DFT results

r2SCAN meta-GGA gives X1-Y2SiO5 (calculated at 300 K) a third-order anharmonic force in classically sampled thermal configurations as a percent of the harmonic force of 13, a percentage share of four-phonon interactions in the scattering of heat-conducting phonons of 9 and a percentage of κ_lat carried by phonon coherences of 24. r²SCAN+rVV10 predicts that BiAs3Se6 [#11] has a phonon contribution to the Helmholtz free energy (T = 50 K) of 22 meV atom⁻¹, a phonon contribution to the Helmholtz free energy (T = 100 K) of 15 meV atom⁻¹, a phonon contribution to the Helmholtz free energy (T = 200 K) of -12 meV atom⁻¹, a phonon contribution to the Helmholtz free energy (T = 298 K) of -50 meV atom⁻¹, a phonon contribution to the Helmholtz free energy (T = 600 K) of -211 meV atom⁻¹ and a phonon contribution to the Helmholtz free energy (T = 1000 K) of -485 meV atom⁻¹. r²SCAN+rVV10 gives RbTbS2 [#166] a root-mean-square displacement of Rb along one axis at 0 K of 0.050 angstrom, a root-mean-square displacement of Tb along one axis at 0 K of 0.035 angstrom and a root-mean-square displacement of S along one axis at 0 K of 0.052 angstrom. r²SCAN+SOC gives conduction electrons in PbO2 [#12] (remark: The undoped crystal's own electrons and holes change the coefficient by 10 μV/K or more up to 10¹⁸ per cm³ at 300 K, up to 10¹⁹ at 600 K and up to 10¹⁹ at 900 K, and the second set's often at heavier doping and lower temperature too. Those values hang on the gap, and on giving electrons and holes the same relaxation time. r2SCAN usually makes a gap too narrow. HSE06 gives these bands a gap of 0.77 eV) a thermoelectric power at 900 K and a carrier density of 1e+18 cm⁻³ of -101 uV/K, a thermoelectric power at 900 K and a carrier density of 1e+19 cm⁻³ of -102 uV/K and a thermoelectric power at 900 K and a carrier density of 1e+20 cm⁻³ of -86 uV/K.